Simulation summary

At the r²SCAN ΔSCF on r²SCAN+rVV10 geometries level, a surface Hf atom (bonded to 7 O, and to Si of the adsorbate; 3.3 Å below the adsorbate-free surface's top heavy atom) beside intact adsorbed SiH2 on a-HfO2 (6.7 OH/nm²) (at a coverage of 0.84/nm²) (remark: its lab check passed, but had no case like this; one small patch, and a learned potential made the glass; at best metastable, as a reacted form is lower; a bond of the surface opens; less sure for a transition metal in a compound) shows a Hf 4f7/2 core-level shift with respect to the substrate line of -0.57 eV, an initial-state Hf 4f7/2 chemical shift referenced to the substrate signal of -0.26 eV and a core-hole screening contribution to the Hf 4f7/2 BE shift relative to the substrate signal of -0.31 eV.